Computed values

crystal, space group, system, functional, remark, result
LN-type zinc metastannate, -, -, r²SCAN, signs depend on the cell's orientation, linear electrooptic coefficient r13 (electronic only) -0.33 pm/V; linear electrooptic coefficient r33 (electronic only) 0.17 pm/V; linear electrooptic coefficient r51 (electronic only) -0.34 pm/V; linear electrooptic coefficient r22 (electronic only) -0.15 pm/V
HfGe2, Cmcm, -, r²SCAN, -, mean force-constant self-term for Hf 170 N/m; mean force-constant self-term for Ge 135 N/m
CaSnV2O8, "C2/m, No. 12", T/K = 600, r²SCAN, -, percentage ratio of third-order to harmonic forces under classical thermal sampling 21; 4ph percentage of the scattering rate of heat-carrying modes 17; percentage contribution of tunneling to thermal conductivity 19
Sr2MgAsP, "Cmc21, No. 36", -, r2SCAN+rVV10 and r2SCAN, signs depend on the cell's orientation, e15 coefficient 0.01 C m⁻²; e24 coefficient -0.35 C m⁻²; e31 coefficient 0.14 C m⁻²; e32 coefficient -0.37 C m⁻²; e33 coefficient 0.31 C m⁻²
BaZnV2O7, P21/c, -, r²SCAN, -, "ωLO,max 990 1/cm"
Al4Sb3As, P-43m, -, r2SCAN+rVV10, -, mean coefficient of linear thermal expansion at 1000 K 5.5 ppm/K; mean coefficient of linear thermal expansion at 1300 K 5.5 ppm/K
half-Heusler TbNiSb, "F-43m, No. 216", -, r²SCAN, signs depend on the cell's orientation, e14 coefficient 0.36 C m⁻²
ordered MgTe0.5Se0.5, "Cm, No. 8", -, r2SCAN+rVV10 and r2SCAN, -, average LO phonon energy 39 meV
tungsten ditelluride, "Pmn21, No. 31", -, r2SCAN+rVV10, -, αa (300 K) 9.6 ppm/K; thermal expansion coefficient along the b axis at 300 K 7.3 ppm/K; lattice thermal expansion coefficient (1/c)(dc/dT) at 300 K 3.0 ppm/K
ordered ZnTe0.2Se0.8, "R3m, No. 160", -, HSE06 + SOC, -, relaxation-time-normalized electrical conductivity of the undoped crystal at 600 K 3.3e-05 ×10¹⁸ per Ω m s; relaxation-time-normalized electrical conductivity of the undoped crystal at 900 K 0.0024 ×10¹⁸ per Ω m s
cesium hexachlorocerate(IV), "P-3m1, No. 164", holes, HSE06 + SOC, -, highest power factor normalised by the relaxation time at 300 K 12 ×10¹⁰ W/(m K² s); highest power factor normalised by the relaxation time at 600 K 16 ×10¹⁰ W/(m K² s); highest power factor normalised by the relaxation time at 900 K 18 ×10¹⁰ W/(m K² s)
SrAl2(PO4)2F2, P212121, -, r²SCAN, -, vibrational free energy at 50 K 92 meV atom⁻¹; vibrational free energy at 100 K 91 meV atom⁻¹; vibrational free energy at 200 K 85 meV atom⁻¹; vibrational free energy at 298 K 73 meV atom⁻¹; vibrational free energy at 600 K 4 meV atom⁻¹; vibrational free energy at 1000 K -138 meV atom⁻¹
wadeite-type Rb2TiSi3O9, -, T/K = 600, r²SCAN, -, percentage ratio of third-order to harmonic forces under classical thermal sampling 21; 4ph percentage of the scattering rate of heat-carrying modes 21; percentage contribution of tunneling to thermal conductivity 45
Na4Li5(BO3)3, "C2/c, No. 15", -, r²SCAN, -, vibrational free energy at 50 K 87 meV atom⁻¹; vibrational free energy at 100 K 86 meV atom⁻¹; vibrational free energy at 200 K 78 meV atom⁻¹; vibrational free energy at 298 K 64 meV atom⁻¹; vibrational free energy at 600 K -11 meV atom⁻¹; vibrational free energy at 1000 K -163 meV atom⁻¹
YTiSbO6, "P312, No. 149", -, r²SCAN, -, vibrational free energy at 50 K 70 meV atom⁻¹; vibrational free energy at 100 K 69 meV atom⁻¹; vibrational free energy at 200 K 61 meV atom⁻¹; vibrational free energy at 298 K 46 meV atom⁻¹; vibrational free energy at 600 K -34 meV atom⁻¹; vibrational free energy at 1000 K -196 meV atom⁻¹
C16H10CdCl2N10S2, "P-1, No. 2", -, r2SCAN and r2SCAN+rVV10, -, "ωLO,max 3275 1/cm"
Y4MgS7, Cm, -, r²SCAN, signs depend on the cell's orientation, nonlinear optical coefficient d32 3.17 pm/V; nonlinear optical coefficient d13 2.48 pm/V; nonlinear optical coefficient d12 -2.09 pm/V; nonlinear optical coefficient d33 0.51 pm/V; nonlinear optical coefficient d31 0.41 pm/V; nonlinear optical coefficient d11 -0.34 pm/V
Mg2Ga2Se2S3, "P-3m1, No. 164", free carriers (electrons), r2SCAN + SOC, -, peak τ-scaled power factor σS²/τ at 300 K under the constraint abs(S) ≥ 100 μV K⁻¹ 2.1 ×10¹⁰ W/(m K² s); peak τ-scaled power factor σS²/τ at 600 K under the constraint abs(S) ≥ 100 μV K⁻¹ 22 ×10¹⁰ W/(m K² s)
Cu3CdTi4O12, "Im-3, No. 204", -, r²SCAN, -, vibrational free energy at 50 K 64 meV atom⁻¹; vibrational free energy at 100 K 63 meV atom⁻¹; vibrational free energy at 200 K 54 meV atom⁻¹; vibrational free energy at 298 K 37 meV atom⁻¹; vibrational free energy at 600 K -49 meV atom⁻¹; vibrational free energy at 1000 K -220 meV atom⁻¹
Sn3F8, P21/c, -, r2SCAN+rVV10, -, ω_max 605 1/cm; highest long-wavelength LO phonon frequency ωLO 605 1/cm; average phonon frequency 240 1/cm; Debye temperature ΘD based on the mean phonon frequency ⟨ω⟩ 460 K; largest phonon DOS gap 57 1/cm; ZPVE 44.6 meV atom⁻¹
Sr2MnMoN4, "Pmmn, No. 59", -, HSE06, -, optical dielectric constant 6.13; index of refraction (n) 2.48; birefringence δ 0.245; below-gap reflectance 0.180; electronic contribution to the polarizability 19.1 Å³ per formula unit
Hf2GaC, "P63/mmc, No. 194", -, PBEsol + SOC, -, ħω_max 80 meV
PtGeS, Pca21, electrons, HSE06 + SOC, -, peak τ-scaled power factor σS²/τ at 600 K under the constraint abs(S) ≥ 100 μV K⁻¹ 24 ×10¹⁰ W/(m K² s)
Ti2CN, "P4/mmm, No. 123", T/K = 300, r²SCAN, -, percentage ratio of third-order to harmonic forces under classical thermal sampling 10; 4ph percentage of the scattering rate of heat-carrying modes 2; percentage contribution of tunneling to thermal conductivity 0.00